{"formula": "Sb2S3", "sg": "R-3m", "case": "ε_biax = +1.2% in the (0001) plane", "experiment": "unstrained Sb2S3 (stibnite, Pnma): density 4.56 g/cm³", "xc": "PBE+D3(BJ)", "a-axis length [angstrom]": 3.925, "lattice constant c [angstrom]": 26.84, "ρ [g/cm3]": 4.725, "mean distance to the closest neighbouring atom [angstrom]": 2.715, "shortest Sb–neighbor distance in the first coordination shell [angstrom]": 2.675, "d_max from Sb to its first coordination shell [angstrom]": 2.878}
{"formula": "VNiSb", "sg": "F-43m", "experiment": "a = 5.78 Å (half-Heusler)", "xc": "GGA-PBEsol", "a-axis length [angstrom]": 5.816, "ρ [g/cm3]": 7.811, "mean distance to the closest neighbouring atom [angstrom]": 2.519}
{"formula": "Co2SO5", "sg": "C2", "xc": "PBE+U", "a-axis length [angstrom]": 9.675, "unit-cell edge length b [angstrom]": 6.382, "lattice constant c [angstrom]": 7.789, "interaxial angle β in the conventional cell [deg]": 120.5}
{"formula": "Li2TaNbO6", "sg": "C2", "case": "ε_biax = +0.75% in the (001) plane", "xc": "GGA-PBE", "a-axis length [angstrom]": 5.136, "unit-cell edge length b [angstrom]": 9.796, "lattice constant c [angstrom]": 5.155, "ρ [g/cm3]": 4.985, "mean distance to the closest neighbouring atom [angstrom]": 1.982, "shortest Ta–neighbor distance in the first coordination shell [angstrom]": 1.967}